First-principles data

With HSE06 on r²SCAN geometries, we obtain for an O atom (bonded to 1 Ga and 3 Zn; 2.85 Å from the defect) at an O vacancy holding two H (charge +2; as one H on metal and a hydroxyl; the missing O was bonded to 2 Ga and 2 Zn; nearest metals Ga at 1.9 Å, Zn at 1.9 Å, Ga at 2.4 Å, Zn at 2.5 Å and Zn at 3.3 Å) in Ga-Zn-O in the amorphous phase (Ga:Zn at. ratio 2:1) (remark: such values missed their lab check; a learned potential made the glass) a C_Q(¹⁷O) of 1.80 MHz.
Calculations on silicon solute at the Σ11[1-10](332) symmetrical tilt grain boundary in face-centered cubic aluminum (one solute atom per 1.12 nm²) with r²SCAN (remark: only its sign was checked against measurements) yield a Rice-Wang change in work of separation per solute atom, solute left in its as-cleaved position (negative if embrittling) of 0.06 eV and a work of separation with solute minus that without, per area (solute not moved to another surface site after cleavage) of 0.01 J/m².
With PBEsol on r²SCAN+rVV10 geometries, we obtain for a wurtzite AlN(0001) capacitor with short-circuited Pt(111) electrodes (8 cation planes thick, fcc Pt strained to fit the film, abrupt single-domain model, with 1/3 N removed for each outermost cation at its top interface, at the bottom electrode) (remark: the same calculation in r2SCAN+rVV10 missed its lab check; an electrode reconstructed; includes any change in the interface's bonding) a Φn(P away from electrode) − Φn(P toward electrode) of 0.01 eV.
Calculations on substitutional nitrogen on the oxygen site adjacent to substitutional zinc on the indium site (N_{O}–Zn_{In}) in cubic indium oxide (charge -1, spin 1/2, on the In site with 6 O at a mean 2.19 Å, about C1 symmetry, nucleus: O with 4 In at 2.17 to 2.20 Å, 2.8 Å from the atom with the most spin) with r²SCAN on HSE06 geometries yield a CQ(¹⁷O) of 0.98 MHz and a spin-up minus spin-down electron count in the atom's Voronoi cell of 0.032 electrons.